Computed values

r²SCAN run on Al₃W gate electrode on amorphous ZrO₂ (remark: a learned potential made the glass; this method failed a lab check: effective work function on HfO₂) finished: effective work function (EWF) = 3.67 eV
r²SCAN+rVV10 with HSE06 band edges run on orthorhombic Bi₂GeO₅(100) covered by fcc Pd(100), coincidence cell 2 (remark: this method failed a lab check: a barrier's change between two metals on one substrate) finished: barrier height Φ_Bn = 0.842 eV, barrier height Φ_Bp = 2.69 eV
r²SCAN+rVV10 with HSE06 band edges run on orthorhombic BaBr₂(001) covered by rhombohedral Bi₄Se₃(0001) (remark: this method failed a lab check: a barrier's change between two metals on one substrate) finished: barrier height Φ_Bn = 2.87 eV, barrier height Φ_Bp = 2.32 eV
r²SCAN+rVV10 run on cubic CsPbCl₃(110)/cubic ZnSe(110) interface finished: interfacial work of separation = 0.387 J/m2, smallest cross-interface atomic separation = 2.40 Å, interfacial dipole shift = -0.865 eV
r²SCAN+rVV10 run on monoclinic LaTaO₄(001)/orthorhombic perovskite NaMgF₃(001) interface finished: interfacial work of separation = 1.00 J/m2, smallest cross-interface atomic separation = 2.21 Å, interfacial dipole shift = -0.200 eV
r²SCAN+rVV10 run on Cmcm La3TaO7(110) on R-3m Bi2GeTe4(0001) finished: interfacial work of separation = 0.325 J/m2, smallest cross-interface atomic separation = 2.82 Å, interfacial dipole shift = -0.420 eV
r²SCAN+rVV10 run on tetragonal PrOI(001)/cubic Ge(100) interface finished: interfacial work of separation = 0.332 J/m2, smallest cross-interface atomic separation = 3.79 Å, interfacial dipole shift = -0.0710 eV
r²SCAN+rVV10 run on rhombohedral InF₃(101̄4)/rhombohedral InBO₃(101̄4) interface finished: interfacial work of separation = 2.20 J/m2, smallest cross-interface atomic separation = 2.10 Å, interfacial dipole shift = 1.86 eV
r²SCAN+rVV10 with HSE06 band edges run on P6/mmm TiB2(10-12) on I-43m Ca4Al6O13(100) (remark: this method failed a lab check: a barrier's change between two metals on one substrate) finished: barrier height Φ_Bn = 0.456 eV, barrier height Φ_Bp = 5.14 eV
r²SCAN+rVV10 run on AlGeTe₃ [R3̄] finished: hole effective mass in the heaviest direction = 1.53 mₑ, energy separation to the next band at the valence band maximum = 0.41 eV, smallest energy separation to the next band among states near the valence band maximum = 0.00 eV, energy separation between the VBM and the opposite-spin valence band edge = 0.00 eV
r²SCAN+rVV10 run on hcp Er(0001)/rhombohedral Y₂C(0001) interface finished: interfacial work of separation = 2.19 J/m2, smallest cross-interface atomic separation = 3.80 Å, ΔΦ (Er relative to Y₂C) = -0.677 eV
r²SCAN+rVV10 with HSE06 band edges run on cubic KZnF₃(100) covered by fcc Pt(100) (remark: this method failed a lab check: a barrier's change between two metals on one substrate) finished: barrier height Φ_Bn = 3.62 eV, barrier height Φ_Bp = 2.76 eV